Simulation summary

monoclinic Ca2La2Pd2CuAg (Cm) by HISS → volume 26 Å³ per atom
tetragonal Ba2CuO2IBr (I4mm) by MACE-MPA-0 (machine-learned potential) → volume 25 Å³ per atom
tetragonal Hf2ZrTi7Zn10 (I4mm) by r2SCAN meta-GGA → volume 16 Å³ per atom
orthorhombic InAl4As3Sb2 (Imm2) by HSE06 hybrid DFT → volume 26 Å³ per atom